compound; space group; system; functional; remark; result
hexagonal rubidium carbonate(10-11); #193; 4.1 Å film; revPBE; -; ionisation energy 3.28 eV
orthorhombic HgZnMg2STe3; #25; -; DFT (PBEsol); -; "polycrystalline longitudinal elastic wave velocity vl 3.515 km s⁻¹; transverse elastic wave velocity in the polycrystal 1.724 km s⁻¹; Debye temperature from elastic constants 186.9 K"
Bi3SbTe4Se2; -; nanosheet; HSE06 hybrid DFT; doubtful: it includes the strain energy of another functional's geometry; enthalpy of mixing from the two-dimensional end members Bi3SbTe6 and Bi3SbSe6 of the same structure type 13.84 meV atom⁻¹
rhombohedral ordered AlP0.75Sb0.25; #160; -; DFT (PBEsol); -; "lattice parameter a 3.978 Å; lattice constant c 39.26 Å"
monoclinic Pt2SSe2Te; #6; -; r2SCAN meta-GGA; -; density of states within about 0.4 eV of the Fermi energy 0.250 states/eV per atom
CoNiO3; R3c; -; DFT (PBE); -; mean atomic volume 8.9 Å³/atom
monoclinic W2TaSi6; #12; neutral W-site vacancy, 27-atom cell, from the pure elements; MACE-MPA-0 (machine-learned potential); -; defect formation enthalpy ΔHf 3.00 eV
Bi2Sb2SeTe2S3; -; nanosheet; HSE06@PBE; -; "computed widest gap in the density of states around EF 0.782 eV; computed energy of the lowest unoccupied state relative to the highest occupied state 0.782 eV"
trigonal ZnTa2S4; #164; nanosheet, 1 layer; PBE+D3(BJ); -; "mean nearest-neighbour (NN) spacing 2.476 Å; geometric thickness (center to center of the outermost atoms) 9.259 Å; lattice parameter a 3.370 Å"
Fe4Ni; C2/m; (100) surface, 5.8 Å film; DFT (PBE); -; "density of states within about 0.2 eV of the Fermi energy 1.256 states/eV per atom; electron spin polarization in an energy window around EF -74.70 %; maximum local spin moment 2.843 μ_B"
LaSc2GaO6; R3; -; r2SCAN meta-GGA; -; formation enthalpy -3.34 eV per atom
tetragonal TaHfSi2; #123; neutral Si-site vacancy (next to 4 Hf and 2 Ta), 32-atom cell; r2SCAN meta-GGA; -; density of states within about 0.4 eV of the Fermi energy 0.438 states/eV per atom